First-principles data

r²SCAN+rVV10 run on amorphous-phase InGaZnO4, one Ne atom, at one cell's bottleneck, in a ring of 2 Ga, 2 In, 1 Zn and 5 O atoms, centred 1.79 Å from the nearest atom of the undisturbed glass, closest contact Ne to O 2.31 Å, at the transition state (remark: a learned potential made the glass; bonds of the glass change) finished: harmonic wavenumber of the guest with the glass held still (highest mode) = 360 cm-1, harmonic wavenumber of the guest with the glass held still (2nd highest mode) = 330 cm-1
r²SCAN+rVV10 run on x = 1.75 composition of a-SiOₓ modeled by Si40O70, one NH3 molecule, energetically preferred site in one glass model, centered 2.49 Å from the nearest atom of the unperturbed network, closest approach H–O at 2.21 Å, guest at rest (remark: the glass is a bond-switching model) finished: harmonic wavenumber of the guest with the glass held still (7th highest mode) = 580 cm-1, harmonic wavenumber of the guest with the glass held still (8th highest mode) = 560 cm-1, harmonic wavenumber of the guest with the glass held still (9th highest mode) = 250 cm-1, harmonic wavenumber of the guest with the glass held still (10th highest mode) = 230 cm-1, harmonic wavenumber of the guest with the glass held still (11th highest mode) = 210 cm-1, harmonic wavenumber of the guest with the glass held still (12th highest mode) = 160 cm-1
r²SCAN+rVV10 run on amorphous-phase ZrSiO4, one triplet O2 molecule, site of lowest insertion energy in one supercell, nearest atom of the unperturbed glass 2.52 Å from its center, tightest contact O–O 2.63 Å, thermal motion neglected (remark: a learned potential made the glass; bonds of the glass change; the search can miss sites where the gas takes an electron or reacts) finished: harmonic wavenumber of the guest with the glass held still (highest mode) = 1600 cm-1, harmonic wavenumber of the guest with the glass held still (2nd highest mode) = 220 cm-1, harmonic wavenumber of the guest with the glass held still (3rd highest mode) = 200 cm-1, harmonic wavenumber of the guest with the glass held still (4th highest mode) = 130 cm-1, harmonic wavenumber of the guest with the glass held still (5th highest mode) = 90 cm-1, harmonic wavenumber of the guest with the glass held still (6th highest mode) = 70 cm-1
r²SCAN+rVV10 run on amorphous silicon nitride with excess silicon and 13 at.% incorporated H (SiN:H, simulated as Si52N56H16), one Ar atom, energetically preferred site in one glass model, centered 2.57 Å from the nearest atom of the unperturbed network, closest approach Ar–H at 2.66 Å, guest at rest (remark: the glass is a bond-switching model) finished: harmonic wavenumber of the guest with the glass held still (highest mode) = 120 cm-1, harmonic wavenumber of the guest with the glass held still (2nd highest mode) = 80 cm-1, harmonic wavenumber of the guest with the glass held still (3rd highest mode) = 70 cm-1
r²SCAN+rVV10 run on amorphous-phase GeSe, one Ar atom, at one cell's bottleneck, in a ring of 11 Ge and 5 Se atoms, centred 1.83 Å from the nearest atom of the undisturbed glass, closest contact Ar to Se 3.00 Å, at the transition state (remark: a learned potential made the glass; the top is approximate, as no saddle converged) finished: harmonic wavenumber of the guest with the glass held still (highest mode) = 210 cm-1, harmonic wavenumber of the guest with the glass held still (2nd highest mode) = 80 cm-1
r²SCAN+rVV10 run on amorphous MgSiO3, one He atom, at one cell's bottleneck, in a ring of 3 Mg, 3 Si and 6 O atoms, centred 1.73 Å from the nearest atom of the undisturbed glass, closest contact He to Mg 1.93 Å, at the transition state (remark: a learned potential made the glass) finished: harmonic wavenumber of the guest with the glass held still (highest mode) = 760 cm-1, harmonic wavenumber of the guest with the glass held still (2nd highest mode) = 520 cm-1
r²SCAN+rVV10 run on amorphous-phase GeS2, one NH3 molecule, at one cell's bottleneck, in a ring of 11 Ge and 11 S atoms, centred 2.4 Å from the nearest atom of the undisturbed glass, closest contact H to S 2.24 Å, at the transition state (remark: a learned potential made the glass; the barrier is only a lower bound for its path; a lower path may be missing) finished: harmonic wavenumber of the guest with the glass held still (7th highest mode) = 310 cm-1, harmonic wavenumber of the guest with the glass held still (8th highest mode) = 270 cm-1, harmonic wavenumber of the guest with the glass held still (9th highest mode) = 210 cm-1, harmonic wavenumber of the guest with the glass held still (10th highest mode) = 120 cm-1, harmonic wavenumber of the guest with the glass held still (11th highest mode) = 90 cm-1
r²SCAN+rVV10 run on amorphous-phase GeSe2, one CO2 molecule, saddle point at a single cell's diffusion bottleneck, whose center is 2.28 Å from the closest atom of the guest-free glass, closest contact d(O–Se) = 3.00 Å (remark: a learned potential made the glass) finished: harmonic wavenumber of the guest with the glass held still (7th highest mode) = 130 cm-1, harmonic wavenumber of the guest with the glass held still (8th highest mode) = 100 cm-1
r²SCAN+rVV10 run on amorphous-phase ZnSnO3, one H2O molecule, energetically preferred site in one glass model, centered 1.4 Å from the nearest atom of the unperturbed network, closest approach H–O at 1.35 Å, guest at rest (remark: a learned potential made the glass; bonds of the glass change; for the intact gas, which may also react with the glass; the energy may include a settling of the glass) finished: harmonic wavenumber of the guest with the glass held still (7th highest mode) = 570 cm-1, harmonic wavenumber of the guest with the glass held still (8th highest mode) = 430 cm-1, harmonic wavenumber of the guest with the glass held still (9th highest mode) = 200 cm-1
r²SCAN+rVV10 run on amorphous-phase CaMgSi2O6, one He atom, at one cell's bottleneck, in a ring of 2 Ca, 1 Mg, 1 Si and 4 O atoms, centred 1.98 Å from the nearest atom of the undisturbed glass, closest contact He to Ca 2.15 Å, at the transition state (remark: a learned potential made the glass) finished: harmonic wavenumber of the guest with the glass held still (highest mode) = 610 cm-1, harmonic wavenumber of the guest with the glass held still (2nd highest mode) = 460 cm-1
r²SCAN+rVV10 run on amorphous-phase Si2N2O, one H2O molecule, at one cell's bottleneck, in a ring of 6 Si, 4 N and 2 O atoms, centred 1.89 Å from the nearest atom of the undisturbed glass, closest contact H to O 1.29 Å, at the transition state (remark: a learned potential made the glass; for the intact gas, which may also react with the glass) finished: harmonic wavenumber of the guest with the glass held still (highest mode) = 2960 cm-1, harmonic wavenumber of the guest with the glass held still (2nd highest mode) = 2390 cm-1, harmonic wavenumber of the guest with the glass held still (3rd highest mode) = 1790 cm-1, harmonic wavenumber of the guest with the glass held still (4th highest mode) = 1210 cm-1, harmonic wavenumber of the guest with the glass held still (5th highest mode) = 930 cm-1, harmonic wavenumber of the guest with the glass held still (6th highest mode) = 760 cm-1
r²SCAN+rVV10 run on amorphous-phase Ga2O3, one Kr atom, at one cell's bottleneck, in a ring of 5 Ga and 5 O atoms, centred 1.58 Å from the nearest atom of the undisturbed glass, closest contact Kr to Ga 2.58 Å, at the transition state (remark: a learned potential made the glass; bonds of the glass change; a lower path may be missing) finished: harmonic wavenumber of the guest with the glass held still (highest mode) = 240 cm-1, harmonic wavenumber of the guest with the glass held still (2nd highest mode) = 150 cm-1
r²SCAN+rVV10 run on amorphous SiBCN with 8% H (modelled as Si28B24N54C8H10), one NO molecule, at one cell's lowest site, centred 2.62 Å from the nearest atom of the undisturbed glass, closest contact O to H 2.24 Å, at rest (remark: the glass is a bond-switching model; the search can miss sites where the gas takes an electron or reacts; for the intact gas, which may also react with the glass; a structure isn't fully relaxed; another electronic state may be lower) finished: harmonic wavenumber of the guest with the glass held still (highest mode) = 1620 cm-1, harmonic wavenumber of the guest with the glass held still (2nd highest mode) = 140 cm-1, harmonic wavenumber of the guest with the glass held still (3rd highest mode) = 120 cm-1, harmonic wavenumber of the guest with the glass held still (4th highest mode) = 90 cm-1, harmonic wavenumber of the guest with the glass held still (5th highest mode) = 80 cm-1
r²SCAN+rVV10 run on amorphous TiSi2O6, one Ar atom, at one cell's lowest site, centred 3.23 Å from the nearest atom of the undisturbed glass, closest contact Ar to O 3.25 Å, at rest (remark: a learned potential made the glass) finished: harmonic wavenumber of the guest with the glass held still (highest mode) = 70 cm-1, harmonic wavenumber of the guest with the glass held still (2nd highest mode) = 50 cm-1, harmonic wavenumber of the guest with the glass held still (3rd highest mode) = 50 cm-1
r²SCAN+rVV10 run on hydrogenated amorphous silicon carbonitride (SiCN:H) with 21% H (modelled as Si46N32C26H28), one Xe atom, at one cell's bottleneck, in a ring of 10 Si, 6 C and 4 N atoms, centred 1.83 Å from the nearest atom of the undisturbed glass, closest contact Xe to H 2.49 Å, at the transition state (remark: the glass is a bond-switching model) finished: harmonic wavenumber of the guest with the glass held still (highest mode) = 140 cm-1, harmonic wavenumber of the guest with the glass held still (2nd highest mode) = 70 cm-1
r²SCAN+rVV10 run on amorphous Sc2O3, one Ne atom, at one cell's lowest site, centred 2.21 Å from the nearest atom of the undisturbed glass, closest contact Ne to Sc 2.28 Å, at rest (remark: a learned potential made the glass) finished: harmonic wavenumber of the guest with the glass held still (highest mode) = 340 cm-1, harmonic wavenumber of the guest with the glass held still (2nd highest mode) = 280 cm-1, harmonic wavenumber of the guest with the glass held still (3rd highest mode) = 140 cm-1